Calculated properties

| compound | symmetry | case | theory | remark | E_vac − E_F [eV] | experiment |
|---|---|---|---|---|---|---|
| L11 CoPt | #166 | (10-10) facet, 4.6 Å thick film | DFT (PBEsol) | - | 5.18 | - |
| PtNiGe2 | - | (010) thin film, ≈11-Å-thick layer with the outermost Ge substituted by Al, indices in the ordered crystal's lattice basis | DFT (PBEsol) | - | 4.18 | - |
| TaNbGa6 | #67 | (110) facet, 4.6 Å thick film | DFT (PBE) | - | 4.22 | - |
| CrB-type tantalum monoboride | - | (001) facet, 6.3 Å thick film | DFT (PBE) | - | 3.65 | TaB (Cmcm): work function = 2.89 eV |
| tetragonal zirconium trialuminide | - | (100) facet, 6.0 Å thick film | DFT (r2SCAN) | - | 4.39 | ZrAl3 (phase not stated): work function = 3.31 eV (1400 K, approximate) |
| In | Im-3m | (111) surface, 18.7 Å film | DFT (PBE) | - | 3.74 | In (I4/mmm): work function = 4.09 eV (polycrystal, photoelectric effect) |
| SrSnP | - | (100) thin film, ≈9-Å-thick layer with the outermost Sn substituted by Bi, indices in the ordered crystal's lattice basis | DFT (r2SCAN) | - | 3.73 | - |
| CsCl-type BeCo | - | (110) facet, 3.6 Å thick film | DFT (PBEsol) | - | 4.92 | - |
| AgCuSn | - | (001) film, about 13 Å thick, with Au for the outermost Sn | r2SCAN+D3(BJ) | doubtful | 4.41 | - |
| CoCuSi2 | #26 | (010) facet, 11.3 Å thick film | DFT (r2SCAN) | - | 3.97 | - |
| Fe2S3 (iron sesquisulfide) | #167 | (0001) facet, 9.1 Å thick film | r2SCAN+rVV10 | doubtful | 5.16 | - |
| Zr4TiC5 | #12 | (100) facet, 9.5 Å thick film | PW91 | - | 2.95 | - |
| Li3Ga2 | #166 | (0001) facet, 9.2 Å thick film | MS2 | - | 4.24 | - |
| TaNbP4 | Cm | (010) surface, 4.9 Å film | DFT (PBEsol) | - | 4.43 | - |
| WTiO4 | I-4m2 | (100) surface, 5.9 Å film | DFT (PBE) | - | 4.34 | - |
| VO2 (vanadium dioxide) | #62 | (010) facet, 3.8 Å thick film | DFT (PBEsol) | - | 4.92 | VO2 (P21/c): work function = 4.81 eV |